DFT results

a-SiO₂ with a surface OH coverage of 4.1 per nm², reaction O-H* + MoCl5 → O-MoCl4* + HCl at a full inhibitor layer of butanoic acid (bound by nPrCOOH + OH* → C4H7O2* + H2O; 3.4 per nm²), less one molecule per cell,, 1.45 nm² slab cell, gas phase at 10 Pa by transition-state theory on HSE06-D3(BJ)//r²SCAN+rVV10 (remark: not checked against measurements; an unconfirmed saddle; one patch of a glass that a learned potential made; the separated products may be too high; the slab has a lower form; with estimated vibrations) => lg(r_net / s⁻¹) per site, competing pathways excluded, T = 250 °C 1.1, lg(r_net / s⁻¹) per site, competing pathways excluded, T = 400 °C 0.7, lg(r_net / s⁻¹) per site, competing pathways excluded, T = 550 °C 0.5
amorphous Al2O3 with 7.2 OH per nm², reaction O-H* + Mo(NMe2)4 → O-Mo(NMe2)3* + HNMe2 (Mo(NMe2)4 = tetrakis(dimethylamido)molybdenum) at a full inhibitor layer of acetylacetone (enol) (bound by Hacac + OH* → C5H7O2* + H2O; 3.6 per nm²), less one molecule per cell,, 1.11 nm² cell, gas at 10 Pa by transition-state theory on rev-vdW-DF2//r²SCAN+rVV10 (remark: not checked against measurements; one patch of a glass that a learned potential made; the slab has a lower form; with estimated vibrations) => Arrhenius activation energy Ea with the adsorbed state as initial state, T = 250 °C 2.30 eV, log10 of the rate constant from the adsorbed state in s⁻¹ at 250 °C -12.8, lg(k_rev/s⁻¹), T = 250 °C 10.0, log10 of the reaction probability at 250 °C -26.5
gaseous WH2Cl3⁺, cation of: trichlorodihydridotungsten by ωB97M-V//ωB97X-D3(BJ) => ground-state multiplicity 1
amorphous-phase InGaZnO₄, O atom (bonded to 2 In and 1 Ga; 3.59 Å from the defect) at an O vacancy holding one H (charge +1; as H on metal; the missing O was bonded to 2 Ga and 2 Zn; nearest metals Zn at 1.7 Å, Ga at 1.7 Å, Ga at 2.3 Å, Zn at 2.6 Å and Zn at 3.6 Å) by HSE06 on r²SCAN geometries (remark: such values missed their lab check; a learned potential made the glass) => nuclear quadrupole coupling constant C_Q of ¹⁷O 3.52 MHz
non-crystalline In-Zn oxide of metal composition In:Zn = 1:1, O atom (bonded to 2 In and 2 Zn; 2.86 Å from the defect) at an O vacancy (charge 0; the missing O was bonded to 2 In and 1 Zn; nearest metals Zn at 1.7 Å, In at 1.7 Å, In at 2.1 Å, In at 3.2 Å and In at 3.4 Å) by HSE06 on r²SCAN geometries (remark: such values missed their lab check; a learned potential made the glass) => nuclear quadrupole coupling constant C_Q of ¹⁷O 2.16 MHz
Ta(110) (clean surface), ordered monolayer of the thiol C10H5F17S (R-SH → RS* + ½ H2, R = 1H,1H,2H,2H-perfluorodecyl), Γ = 3.26 molecules nm⁻², 1/cell by optB88-vdW on rev-vdW-DF2 geometries (remark: this kind of calculation missed its lab check; such changes were mostly too negative; noisy by about 0.05 eV) => work-function modification Δϕ due to the coating -0.09 eV
GaN (gallium nitride), Hᵢ diffusion, path: the lowest for long-range travel within one plane, charge +1 by r2SCAN (remark: a rival form or path lies close; not checked against measurements) => migration volume (positive if pressure raises the barrier) -4.3 Å^3, strain derivative of the migration barrier for biaxial strain in the (001) plane (tensile positive) 87 meV/%, smallest signed change in migration barrier per unit tensile strain over all orientations, uniaxial stress along [100] -6 meV/%, maximum strain derivative of the migration barrier over orientations, uniaxial stress along [100] (tensile strain positive) 100 meV/%
bare (0001) face of ruthenium, tetrakis(tert-butoxo)hafnium adsorbed on a full inhibitor layer of (dimethylamino)trimethylsilane (bound by SiMe3(NMe2) → SiC5H14N* + ½ H2; 1.9 per nm²), less one molecule per cell,, 1.57 nm² of surface per supercell by r²SCAN+rVV10 (remark: not checked against measurements; the inhibitors move aside, over an unknown barrier) => adsorption energy for molecular (undissociated) adsorption, negative if favorable -1.24 eV
vitreous HfO₂, reaction Hf-O + NH3 → Hf-NH2 + H-O of one molecule with one Hf-O bond, lowest located in a site search for this bond type by PBE0-D3(BJ) on r²SCAN+rVV10 geometries (remark: barely checked against measurements; a learned potential made the glass; probably about 0.2 eV too low, to judge by coupled cluster on molecules; the search is unsure in glasses with a metal; the attacked bond doesn't fully break) => energy of the transition state with respect to the separated reactants (free molecule and glass) 0.00 eV
Si(111), with one Cl on each top Si atom, after replacing 0.9 Cl per nm² by F, reaction Cl(surface) + 1/2 F2(g) → F(surface) + 1/2 Cl2(g), 1.15 nm² cell by r²SCAN+rVV10 (remark: this method missed its lab check on metals) => mean differential reaction energy over the range from zero to this coverage -2.04 eV
aqueous cleavage of the Ge-H bond of GeH(GeH3)2-H (a cluster model of germanium) by water (helped by HF), with 3 extra water molecules treated explicitly, 1 mol L⁻¹ etchant, direct pathway involving no adduct by ωB97M-V/SMD//B3LYP-D4 (remark: this method missed its lab check; the change with temperature is unreliable; ωB97M-V's barriers for Ge and SiGe are far above those from measured etch rates) => Gibbs free energy barrier at 80 °C (largest rise from the reactants or any preceding minimum) 162.7 kJ mol⁻¹, log10 of the pseudo-first-order Eyring rate constant per bond in s⁻¹ at 80 °C and 1 mol/L etchant -11.2
gas-phase dissociative ionization e⁻ + CF2=CFCH=CH2 → CF2CFCHCH + H⁺ + 2 e⁻, parent molecule: 1,1,2-trifluoro-1,3-butadiene by ωB97M-V//ωB97X-D3(BJ) => thermochemical onset at 0 K 18.28 eV
bixbyite indium(III) oxide [Ia3̄], iron substitutional on indium, charge +2, spin 3/2, on the In site with 6 O at a mean 2.18 Å, about S6 symmetry, nucleus: O with 4 In at 2.10 to 2.27 Å, 4.04 Å from the atom with the most spin, mean of 6 alike by HSE06 => ¹⁷O Fermi contact term -1.24 MHz, anisotropic part b of the ¹⁷O hyperfine interaction (A∥ = a_iso + 2b) -0.42 MHz, ¹⁷O CQ -1.55 MHz, quadrupole asymmetry parameter 0.17, Voronoi spin population of the atom 0.009 electrons, l = 1 component of the spin population in the atom's PAW sphere 0.008 electrons
amorphous In-Ga-Zn oxide (In:Ga:Zn = 3:1:2), In atom (bonded to 6 O at 2.09 to 2.31 Å), defect-free, quenched sample 1 by r2SCAN (remark: such values missed their lab check, which had only other elements; a learned potential made the glass) => QCC C_Q for In-115 209 MHz, η (EFG) 0.72
amorphous WO3 with 4.1 OH per nm² (a model of tungsten's native oxide), MoO2Cl2 adsorbed on a full inhibitor layer of (dimethylamino)trimethylsilane (bound by SiMe3(NMe2) + H* → SiC3H9* + C2H7N; 2.7 per nm²), 1.46 nm² cell by ωB97M-V//r²SCAN+rVV10 (remark: not checked against measurements; one patch of a glass that a learned potential made) => adsorption energy for molecular (undissociated) adsorption, negative if favorable -0.45 eV
fluorite calcium fluoride, hydrogen in an interstitial position, charge +1, atom: F with 1 H at 1.13 Å, 1 F at 2.26 Å and 4 Ca at 2.51 to 2.55 Å, 1.1 Å from the defect by r2SCAN => net Bader charge on F in the ground state -0.81 e, F Bader charge variation ΔQ with respect to the perfect lattice 0.04 e
gaseous SiCpF2, name: (cyclopentadienyl)difluorosilicon by ωB97X-D3(BJ) => shortest Si–C bond length (central atom to ligand) 1.895 Å, maximum Si–C distance (central atom to ligand) 3.479 Å, distance from central Si to ligand F 1.605 Å, smallest Cp–Si–F bond angle 120 °, largest cyclopentadienyl–Si–F angle 121 °, angle between two Si–F bonds 105 °
non-crystalline Ga-Zn oxide of metal composition Ga:Zn = 1:5, O vacancy (charge +1; the missing O was bonded to 4 Zn; nearest metals Zn at 1.8 Å, Zn at 1.9 Å, Zn at 2.0 Å, Zn at 2.4 Å and Zn at 3.1 Å) by LAK on r²SCAN geometries (remark: not checked against measurements; a learned potential made the glass; this form is never the stable one in HSE06) => overall ESR hyperfine broadening from In, Ga and H nuclei (standard deviation σ) 1.5 mT, rms EPR linewidth ΔB_rms (whole pattern, In, Ga and H hyperfine structure, top-contributing nucleus left out) 1.3 mT, spin participation ratio (as a fraction of a cell of about 150 atoms) 0.062
amorphous Si₃N₄ with 4.3 NH₂ and 4.3 NH per 100 Å² of surface, reaction N-H* + MoCl5 → N-MoCl4* + HCl at a full inhibitor layer of pivalic acid (bound by tBuCOOH + NH2* → C5H9O2* + NH3; 3.4 per nm²), less one molecule per cell,, 1.16 nm² slab cell, gas phase at 10 Pa by transition-state theory on HSE06-D3(BJ)//r²SCAN+rVV10 (remark: not checked against measurements; from a constrained structure, not a true saddle; its edge-sharing tetrahedra may be unusually reactive; one patch of a glass that a learned potential made; the slab has a lower form; the true top may be higher; with estimated vibrations) => Arrhenius activation energy Ea with the adsorbed state as initial state, T = 400 °C 0.37 eV, log10 of the rate constant from the adsorbed state in s⁻¹ at 400 °C 10.5, log10 of the reaction probability at 400 °C -0.6
the gas-phase dissociative electron attachment e⁻ + ZnMe(OCH2CF3) → Zn(OCH2CF3) + CH3⁻ by PBE0-D3(BJ)//ωB97X-D3(BJ) (remark: not checked against measurements) => thermochemical onset at 0 K 3.21 eV
Si2ON2 [Cmc21], As on O's site by HSE06 (remark: not checked against measurements) => no-phonon line energy for electron trapping by the defect in charge state 0 3.42 eV, dFC (electron capture, initial charge state 0) 0.81 eV, mean phonon energy ħω for electron capture at q = 0 74 meV, classical ΔEb for nonradiative electron capture at charge 0 2.10 eV, photoluminescence peak energy for radiative recombination of a conduction-band electron with the defect in charge state 0 2.61 eV, PL FWHM (300 K, electron capture, initial charge 0) 0.61 eV
Ni(CO)₄_ad on the NiAl(110) facet terminated by both Al and Ni and already bearing C₂H₅ at a surface density of 2.1 nm⁻², slab area 0.94 × 10⁻¹⁴ cm² per cell by rev-vdW-DF2 (remark: this method missed its lab check on clean surfaces; an adsorbed state may be short-lived) => adsorption energy, with more negative values meaning stronger binding -1.69 eV
4H-silicon carbide, platinum substitutional on silicon, lowest-energy structure taken separately for each charge by HSE06 (remark: not checked against measurements) => lowest principal value of the elastic dipole tensor for q = -1, EF = E_VBM (positive = expansive) 9.4 eV, elastic dipole tensor, middle principal component, q = -1, EF at VBM, positive if the defect expands the lattice 9.4 eV, P_max(q = -1, EF = E_VBM), largest eigenvalue of the elastic dipole tensor (positive = expansion) 14.6 eV
gas-phase dissociative electron attachment e⁻ + HfBr(NMe2)3 → Hf(NMe2)3 + Br⁻ by PBE0-D3(BJ)//ωB97X-D3(BJ) (remark: not checked against measurements) => thermochemical onset at 0 K 1.72 eV
adsorbate-free Co (0001) facet, surface Co atom (bonded to 9 Co, and to 2 C of the adsorbate; 0.2 Å above the adsorbate-free surface's top heavy atom) beside reacted EtI (split into C2H5 (on Co) and I (on Co)), areal coverage of 1.19 per square nanometer by r²SCAN ΔSCF on r²SCAN+rVV10 geometries (remark: its lab check passed, but had no case like this; its calibration, in a metal, may not carry over; other products may be lower; about the mean of a spin-split line) => binding energy of the Co 2p3/2 photoemission line (zero at the Fermi level, calibrated using one measured line) 778.37 eV
the aqueous cleavage of the Si-N bond of Si(SiH3)(NH2)2-NHSiH3 (a cluster model of silicon-rich nitride) by acid hydrolysis with H3O⁺, 3 further explicit waters, etchant at 1 mol/L, an alternative to the lowest path found, associative path by PBE0-D3(BJ)/SMD//B3LYP-D4 (remark: this method missed its lab check; ωB97M-V's Si-N barriers are far below those from measured etch rates) => Gibbs free energy barrier at 25 °C (largest rise from the reactants or any preceding minimum) 63.8 kJ mol⁻¹
α-beryllium oxide, silicon substitutional on oxygen by r²SCAN with HSE06 band edges => zero-phonon energy for hole capture at a centre of charge 0 4.96 eV, reorganization energy for hole capture by the q = 0 defect 1.16 eV, mean phonon energy of the q → q + 1 hole-capture transition with q = 0 105 meV, HR factor S, lower limit (h⁺ capture, charge state 0) 11.0, classical barrier ΔEb for non-radiative hole capture in the 0 charge state 3.13 eV, emission bandwidth at 300 K for hole capture by a center of charge 0 0.84 eV
Mo (molybdenum) [Im3̄m], fully relaxed (001)[100] shear deformation by r2SCAN => true shear stress at a shear strain of 21% 20.3 GPa, true shear stress at a shear strain of 24.5% 22.0 GPa, true shear stress at a shear strain of 26.2% 21.9 GPa, true shear stress at a shear strain of 28% 21.0 GPa
gaseous TiCp2Me, name: bis(cyclopentadienyl)(methyl)titanium by ωB97X-D3(BJ) => shortest Ti–C bond length (central atom to ligand) 2.159 Å, maximum Ti–C distance (central atom to ligand) 2.379 Å, C–Ti–Cp(centroid) angle 110 °, ∠Cp–Ti–Cp 139 °
amorphous In-Ga-Zn oxide (In:Ga:Zn = 5:1:3), Zn atom (bonded to 5 O; 3.70 Å from the defect) at interstitial H (charge -1; as H on metal; nearest metals In at 1.8 Å, Zn at 1.9 Å, In at 2.7 Å, Zn at 2.8 Å and Zn at 3.6 Å) by r2SCAN (remark: such values missed their lab check; a learned potential made the glass; usually not the lowest form at this charge) => ⁶⁷Zn quadrupolar coupling constant C_Q 19.3 MHz, η (EFG) 0.39
tellurium-doped GaAs (F-43m) with a dopant concentration of 3.4×10²⁰ atoms/cm³ (1.56% of the arsenic replaced), non-SOC calculation, ordered array of neutral impurities, host at its undoped r2SCAN lattice constants by LAK on r²SCAN geometries (remark: not checked against measurements) => number of conduction electrons per impurity atom 1
free-standing (011) slab of polar orthorhombic (Pca21) ZrO₂ with 8 cation layers, polarization along c, 1 OH⁻ adsorbed on the positive surface and 1 H⁺ on the negative surface per 38 Å² cell by one-shot HSE06 on r²SCAN+rVV10 orbitals and geometries (remark: not checked against measurements; rough, as the bare film leaves this phase) => adsorption energy ΔE_ads of H₂O on the bare slab, normalized per pair of surface charges added (negative if stabilizing) -0.577 eV